thallium calcium manganese chloride (TlCaMnCl5) [C2/c]; r²SCAN+U+rVV10; electron mass (at 16° from the normal to the ab plane) 0.89 m_e; electron mass (at 16° from a) 1.7 m_e; electron mass (along b) 5.5 m_e
rubidium potassium manganese chloride (RbK2MnCl6) [P21/c]; r²SCAN+U+rVV10; net moment 0.40 μB/atom